rev-vdW-DF2 run on lead oxide PbO (space group Pmn2₁), biaxial ε∥ = +1.5%, (010) plane finished: strain along the (010) plane normal = -0.991 %
PBEsol run on Ag3Cu2NiSn2 (space group Amm2), -0.75% biaxial strain in the (010) plane finished: strain along the (010) plane normal = 1.037 %
PBEsol run on yttrium scandium aluminum nitride YSc₃AlN₅ (space group Cm), biaxial ε∥ = +1%, (010) plane finished: strain along the (010) plane normal = -0.640 %
PBEsol run on monoclinic NaOH, biaxial ε∥ = +2.25%, (010) plane finished: strain along the (010) plane normal = -0.710 %
PBE run on Co₂CS (space group Pmn2₁), biaxial ε∥ = -1%, (010) plane finished: strain along the (010) plane normal = 0.916 %
r²SCAN run on KBa₄Sb₃O (space group I4/mcm), biaxial ε∥ = -1.5%, (010) plane finished: strain along the (010) plane normal = 1.084 %
PBEsol run on Li4TeO5 (space group P-1), -4.5% biaxial strain in the (010) plane finished: strain along the (010) plane normal = 4.245 %
PBEsol run on barium scandium niobium oxide Ba₂ScNbO₆ (space group Pmm2), biaxial ε∥ = +1.2%, (010) plane finished: strain along the (010) plane normal = -0.767 %